First-principles data

Formula & Space group & Case & Method & Remark & Result \\
\hline
a free-standing (11-20) film of 10 cation layers cut from wurtzite (P63mc) ZnO & - & with 2 H2O taken up on each face per 29 Å² cell & r2SCAN on r2SCAN+rVV10 geometries & not checked against measurements & energy relative to the bulk wurtzite (P63mc) phase and free H2O at 0 K -41.6 meV per cation \\
gas-phase reaction Al(dmap)Cl2 → Al(dmap)Cl + Cl & - & dmap: 1-dimethylamino-2-propoxide & a collision-limit estimate on PBE0-D3(BJ) with Lindemann falloff & not checked against measurements & log10 of an upper bound on the rate constant in s⁻¹ (300 °C, in 100 Pa of N2) -29.6 \\
amorphous Ga2O3 & - & Ga atom (bonded to 4 O and 1 H; to 5 O without the defect; 1.93 Å from the defect) at an O vacancy holding one H (charge -1; as H on metal; the missing O was bonded to 3 Ga; nearest metals Ga at 1.3 Å, Ga at 1.6 Å, Ga at 2.6 Å, Ga at 3.5 Å and Ga at 3.5 Å) & r2SCAN & not checked against measurements; a learned potential made the glass; metals trap two of the electrons, and in HSE06 such forms are almost never as stable as charge +1; without the cell's charged background, about 0.2 eV higher per unit of positive charge; with the core hole its sign may differ & initial-state Ga 1s binding-energy shift (relative to its element's mean in the defect-free film) -0.22 eV; initial-state Ga 1s binding-energy shift (relative to the same atom without the defect) -0.14 eV \\
β-Si3N4(0001) slab terminated by 6.0 NH2 and 6.0 NH per square nanometer of surface & - & N atom (in C3H12HfN3; bonded to 2 C and Hf) of the adsorbed product of the step N-Hf(NH2)(NEtMe)2* + NH3 → N-Hf(NH2)2(NEtMe)* + HNEtMe (earlier: Hf(NEtMe)4 binds at N-H and loses NEtMe as HNEtMe, then NH3 replaces the grafted group's NEtMe with NH2, releasing HNEtMe), coverage 0.67 × 10¹⁴ cm⁻² & r2SCAN on r2SCAN+rVV10 geometries & the product may have lower forms & Bader charge of N (ground state) -1.30 e; Bader charge of N (with the core hole, counting its charge) -1.20 e; adsorbate's gain of Bader electrons with the core hole (which overstates the charge transfer) 0.16 \\
gaseous tin dichloride (SnCl2) & - & Cl atom (bonded to Sn; one of 2 alike), gas phase, single molecule & PBEsol ΔSCF on r2SCAN+rVV10 geometries & - & core-level Cl 2p3/2 binding energy (from the vacuum level, calibrated to one measured line) 205.22 eV; core-level Cl 2p3/2 binding-energy shift (relative to Cl bonded to H in gaseous HCl) -2.17 eV \\
H transfer from adsorbed CH3CH(CH)NCHCH to the Ni/Si-terminated NiSi(010) surface (unit cell with b < a < c) to give CH3C(CH)NCHCH* and H* & - & - & harmonic transition-state theory on RPBE//rev-vdW-DF2 & - & log10 of the forward rate constant in s⁻¹ (200 °C) 4.5; log10 of the forward rate constant in s⁻¹ (300 °C) 6.0; log10 of the forward rate constant in s⁻¹ (400 °C) 7.1; log10 of the backward rate constant in s⁻¹ (300 °C, per site at unit coverages) 1.7 \\
an isolated pair of neutral Fe and Sn atoms & - & lowest electronic state found, relative to the separate atoms & scalar-relativistic CCSD(T) & not checked against measurements & interaction energy (0.8 Å apart) 380.9 eV; interaction energy (1 Å apart) 159.7 eV; interaction energy (1.1 Å apart) 103.6 eV; interaction energy (1.4 Å apart) 28.03 eV; interaction energy (1.6 Å apart) 11.47 eV; interaction energy (2 Å apart) 0.475 eV \\
RhAl & Pm-3m & Pd substituting for Rh at the (110) antiphase boundary, displacement vector 1/2[1-11], after lateral displacement from the ideal structure & r2SCAN & - & Bader charge of Pd (on the site nearest the fault plane) -1.65 e; distance from Pd to its nearest atom (on the site nearest the fault plane) 2.567 Å; Bader charge of Pd (far from the fault) -1.70 e; distance from Pd to its nearest atom (far from the fault) 2.609 Å; relaxation volume (far from the fault) 2.0 Å³ \\
Ni3CdN & Pm-3m & r2SCAN lattice parameters and atomic positions & HSE06 & - & ballistic conductance per area (across the (001) plane) 0.571 ×10¹⁵ S/m²; ballistic conductance per area (across the (110) plane) 0.600 ×10¹⁵ S/m²; ballistic conductance per area (across the (111) plane) 0.608 ×10¹⁵ S/m² \\
transition state in the aqueous oxidation of the Ge-H bond of GeH(GeH3)2-H (a cluster model of germanium) by H2O2 with H3O⁺ & - & 3 further explicit waters, etchant at 1 mol/L, its parts already together, one-step oxidation; at this point: Ge-O forms, H-O forms, Ge-H breaks, O-O breaks and H transfer & B3LYP-D4/C-PCM & - & Ge-H distance (bond to the leaving group) 1.621 Å; magnitude of the imaginary frequency 804 cm-1; Ge-O distance (forming bond) 3.038 Å; angle between the forming bond and the bond to the leaving group 11 degrees \\
m-HfO2 & - & interstitial titanium atom, total magnetization (μB): 0 for q = 0, 1 for q = -1 & HSE06 & the spin is unsure; a lower electronic state was found; the host also self-traps holes; such values missed their lab check & emission width at 0 K (hole capture at charge -1) 0.41 eV \\
substitutional Al at the Ir site of the Σ5 (310)[001] symmetric tilt grain boundary in CsCl-type IrAl & - & substituting on the most compressed Ir site, one antisite atom per 0.85 nm² & r2SCAN & not checked against measurements & segregation energy from a substitutional site in bulk IrAl (negative if bound) -0.31 eV \\
bare Mo(110) surface & - & reaction Ru(tmm)(CO)3 → Ru(tmm)(CO)2* + CO* (Ru(tmm)(CO)3 = tricarbonyl(trimethylenemethane)ruthenium) at a full inhibitor layer of butanal (bound by butanal → C4H7O* + ½ H2; 5.9 per nm²), less one molecule per cell,, 1.54 nm² supercell & optB88-vdW//r2SCAN+rVV10 & not checked against measurements; a spectator ligand has slipped on or left its metal; the inhibitors move aside, over an unknown barrier & reaction energy (from the separated reactants to the adsorbed products) 0.05 eV \\
bulk tetragonal (P4mm) PbTiO3 & - & at -2% biaxial strain in its (001) plane & PBEsol on r2SCAN+rVV10 geometries & not checked against measurements & calculated band gap 1.73 eV \\
CH2CHCHNC adsorbed on Ni-terminated δ-Ni2Si(100) (axes b < a < c) & - & - & rev-vdW-DF2 & - & net Bader charge on the adsorbate -0.38 e; work function change on adsorption (one adsorbate per 1.05 nm²) -0.35 eV; highest harmonic wavenumber of the adsorbate 3087 cm-1 \\
Si2Cl6 adsorbed on hydroxylated rutile SnO2(110), with 4.7 terminal OH and 4.7 bridging OH per nm² & - & coverage 0.78 per nm², reacted: split into SiOCl3 (with O from the surface, unbound), SiCl2 (on O) and Cl (on Sn), 1 Si-Si and 1 Si-Cl bonds opened & r2SCAN+rVV10 & not checked against measurements; electrons probably enter the slab's conduction band, so it's sensitive to the cell and method; depends on the slab's thickness; other products may be lower & reactive adsorption energy from the gas (negative if exothermic) -3.31 eV \\
amorphous Al2O3 surface at a coverage of 7.2 F atoms per nm² & - & surface Al atom (bonded to F and 3 O, and to Cl of the adsorbate; 1.6 Å below the adsorbate-free surface's top heavy atom) beside intact adsorbed AlMe2Cl, coverage 0.90 × 10¹⁴ cm⁻² & PBEsol ΔSCF on r2SCAN+rVV10 geometries & its lab check passed, but had no case like this; one small patch, and a learned potential made the glass; the surface is metastable, as it has a lower form; a bond of the surface opens & core-level Al 2p3/2 binding-energy shift (relative to the substrate's own line) 0.51 eV \\
In-Ga-O in the amorphous phase (In:Ga at. ratio 3:1) & - & O atom (bonded to 2 In and 1 Ga at 1.85 to 2.14 Å), melt-quench model no. 1, without defects & HSE06 on r2SCAN geometries & such values missed their lab check; a learned potential made the glass & quadrupole coupling C_Q of ¹⁷O 6.35 MHz \\
CHNH2* on Al/Sc-terminated Al3Sc(111) & - & - & r2SCAN+rVV10//rev-vdW-DF2 & the same calculation in rev-vdW-DF2 missed its lab check & formation energy (against CH4(g), NH3(g) and H2(g)) 0.75 eV \\
hexagonal wurtzite GaN with 2.08% anion-site As doping & - & Ga48N47As periodic cell, no epitaxial constraint, relaxed lattice, free of domain walls & PBEsol & not checked against measurements & elastic constant C11 334 GPa; elastic constant C12 124 GPa; elastic constant C13 90 GPa; elastic constant C33 372 GPa; elastic constant C44 89 GPa \\
2H-MoS2 & P63/mmc & Br on S's site & DD-RSH-CAM & this method missed its lab check on levels & emission width at 300 K (hole capture at charge 0) 0.25 eV \\
surface reaction CHNH2* → CNH2* + H* on the Al-terminated γ-TiAl(110) surface & - & - & harmonic transition-state theory on RPBE//rev-vdW-DF2 & - & log10 of the forward rate constant in s⁻¹ (200 °C) 10.8; log10 of the forward rate constant in s⁻¹ (300 °C) 11.3; log10 of the forward rate constant in s⁻¹ (400 °C) 11.6; log10 of the backward rate constant in s⁻¹ (300 °C, per site at unit coverages) 5.4 \\
gas-phase reaction GaMe2Cl + HF → GaMeFCl + CH4 & - & - & CCSD(T)//PBE0-D3(BJ) & - & reaction enthalpy at 298 K -91.0 kJ/mol \\
SiC & P63mc & (0001) surface, 4H polytype, 20.1 Å slab, relaxed in the 1×1 cell, cut between atomic planes 1.89 Å apart, with Si outermost on one side and C on the other, on the side cut with C outermost, for the outermost C atom & r2SCAN & may depend on the slab's thickness & outward displacement from the bulk site -0.16 Å; lateral displacement from the bulk site 0.00 Å; Bader charge -2.21 e; shortest C-Si distance 1.826 Å; atomic magnetic moment 0.43 μB \\